DFT results

1. O interstitial in low-density amorphous InGaZnO₄ (5.24 g/cm³), at a site where it rests at charge 0 as a peroxide ion, with O bonded to Ga at 1.99 Å, In at 2.21 Å, and O bonded to Zn at 2.07 Å, In at 2.25 Å, Zn at 2.29 Å: HSE06 (relaxed in HSE06) (remark: a learned potential made the glass; not checked against measurements, and a related check on crystals missed; the RPA puts such levels lower in energy; one site in one model; includes a lasting rearrangement of the glass) (0/-2) thermodynamic transition level below the conduction band edge 1.16 eV